DFT results

TiNiSi$_{2}$ in P4/mmm, No. 123 was studied in r²SCAN, where its formation energy equals -0.5 eV atom⁻¹.
Within rSCAN, W$_{3}$MoS$_{2}$Se$_{6}$ in P3m1, No. 156 (remark: doubtful: it includes the strain energy of another functional's geometry) is found to have a formation energy of -0.7 eV atom⁻¹.
SrCo$_{3}$O$_{4}$ in Pm$\bar{3}$m, No. 221 was studied in GGA-PBE, where its formation energy equals -0.8 eV atom⁻¹.
Within PET-OMat-S (machine-learned potential), HfV$_{5}$N$_{6}$ in P$\bar{6}$m2, No. 187 is found to have a formation energy of -1.1 eV atom⁻¹.
SnSeN$_{2}$S in I$\bar{4}$m2, No. 119 was studied in GGA-PBE, where its formation energy equals 0.8 eV atom⁻¹.
SnSiO$_{4}$ in I$\bar{4}$, No. 82 was studied in GGA-PBEsol (remark: doubtful: it includes the strain energy of another functional's geometry), where its formation energy equals -2.1 eV atom⁻¹.
Fe$_{2}$Pt$_{2}$Ni$_{3}$ in I4/mmm, No. 139 was studied in MACE-MPA-0 (machine-learned potential), where its formation energy equals -0.1 eV atom⁻¹.
Ba2SnZrO6 in P4/mmm was studied in vdW-DF (remark: doubtful: it includes the strain energy of another functional's geometry), where its formation energy equals -2.9 eV atom⁻¹.